PBE predicts that ScGaN2 (P3m1) has a lowest zone-center optical phonon frequency (negative if imaginary) of 143.6 1/cm. r2SCAN predicts that zinc-blende SiGe (F-43m) (-1% biaxial strain in the (001) plane) has a lowest zone-center optical phonon frequency (negative if imaginary) of 419.6 1/cm. r2SCAN gives trigonal Si₂CGe (No. 156) (-3.6% strain along [0001], no Poisson relaxation) a lowest zone-center optical phonon frequency (negative if imaginary) of 96.19 1/cm. PBEsol gives cubic HfSr₂SiO₆ (No. 225) a lowest zone-center optical phonon frequency (negative if imaginary) of 69.42 1/cm, a mean high-frequency relative permittivity of 4.284, a zero-frequency electronic refractive index (directional average) of 2.070 and an optical birefringence (extraordinary minus ordinary) of 0.000. PET-OMat-S (machine-learned potential) predicts that PbZrO3 (Amm2) has a lowest zone-center optical phonon frequency (negative if imaginary) of -66.08 1/cm. MACE-MPA-0 (machine-learned potential) gives rhombohedral Ni₂PdFe (No. 160) a lowest zone-center optical phonon frequency (negative if imaginary) of 85.63 1/cm. PET-OMat-S (machine-learned potential) gives monoclinic ordered Hf₀.₂₅Ti₀.₇₅C (No. 12) a lowest zone-center optical phonon frequency (negative if imaginary) of 186.9 1/cm. PET-OMat-S (machine-learned potential) gives orthorhombic Al₆NbTa₂ (No. 21) a lowest zone-center optical phonon frequency (negative if imaginary) of -88.10 1/cm. PBEsol predicts that NiSe (P42/mmc) (-3% uniaxial strain along [001]) has a lowest zone-center optical phonon frequency (negative if imaginary) of 119.1 1/cm. MACE-MPA-0+D3(BJ) (machine-learned potential) gives rhombohedral BiAsSTe₂ (No. 160) (in the unit cell of BiSbSTe₂) a lowest zone-center optical phonon frequency (negative if imaginary) of 27.08 1/cm. PBEsol gives tetragonal Bi₂Th (No. 129) (pressurized to 2 GPa) a lowest zone-center optical phonon frequency (negative if imaginary) of 41.65 1/cm. PET-MAD-S 1.6+D3(BJ) (machine-learned potential) gives trigonal GaIn₇TeSe₇ (No. 156) a lowest zone-center optical phonon frequency (negative if imaginary) of 12.20 1/cm.